First-principles data

formula, case, method, remark, computed change in the band gap on doping (between the host-like band edges) [eV]
P63mc 4H-SiC with 2.78% V occupancy of the C sublattice (1.3×10²¹ cm⁻³), "periodic array of neutral dopants, hexagonal site beside 4 Si, at the undoped r2SCAN lattice, site symmetry m, no SOC", LAK on r²SCAN geometries, "not checked against measurements; another form is close in energy, and other methods may prefer it; other states lie between the host-like edges", 0.019
F-43m InP containing 6.1×10²⁰ cm⁻³ of B_In defects (3.12% of In sites), "periodic dopant array, charge state q = 0, cell fixed to the undoped r2SCAN+rVV10 lattice, no SOC", r2SCAN meta-GGA, the same calculation in HSE06 missed its lab check, -0.159
AlN (space group P63mc) doped with 1.3×10²¹ cm⁻³ Sc (2.78% of the Al sublattice), "regularly spaced neutral dopants, constrained to the pristine r2SCAN cell, no SO coupling", LAK on r²SCAN geometries, the same calculation in HSE06 missed its lab check, 0.051
BP (F-43m) with C on 6.25% of the P sites (2.7×10²¹ cm⁻³), "periodic array of neutral dopants, at the undoped r2SCAN lattice, no spin-orbit coupling", r2SCAN meta-GGA, the same calculation in HSE06 missed its lab check, 0.008
ZnO (space group P6_3mc) doped with 5.9×10²⁰ cm⁻³ of Sc replacing 1.39% of the Zn atoms, "regularly spaced neutral dopants, constrained to the pristine r2SCAN cell, no SO coupling", r2SCAN meta-GGA, the same calculation in HSE06 missed its lab check, 0.029
MgZnO2 (Pmc21) with H on 1.56% of the O sites (6.6×10²⁰ cm⁻³), "ordered alloy, periodic array of neutral dopants, site beside 2 Mg and 2 Zn, at the undoped r2SCAN lattice, site symmetry m, no spin-orbit coupling", LAK on r²SCAN geometries, "the same calculation in HSE06 missed its lab check; another form is close in energy, and other methods may prefer it", 0.100
GaN (P63mc) with Zr on 2.78% of the Ga sites (1.2×10²¹ cm⁻³), "periodic array of neutral dopants, at the undoped r2SCAN lattice, no spin-orbit coupling", HSE06 on r²SCAN geometries, this method missed its lab check, -0.034
F-43m InAs containing 5.6×10²⁰ cm⁻³ of Zr_In defects (3.12% of In sites), "periodic array of neutral dopants, at the undoped r2SCAN+rVV10 lattice, site symmetry 222, no spin-orbit coupling", r2SCAN meta-GGA, "the same calculation in HSE06 missed its lab check; another form is close in energy, and other methods may prefer it; dopant states pin the Fermi level, so the carrier count is an estimate", 0.190